{"formula": "alpha-Al2O3", "sg": "R-3c", "case": "Ca on Al's site next to F on O's site, charge -1, spin 1/2, about C1 symmetry", "xc": "PBEsol on HSE06 geometries", "remark": "this charge is never the stable one", "N↑ − N↓ summed over all Al atoms [electrons]": 0.43, "N↑ − N↓ summed over all Ca atoms [electrons]": 0.11, "N↑ − N↓ summed over all F atoms [electrons]": 0.12, "N↑ − N↓ summed over all O atoms [electrons]": 0.33}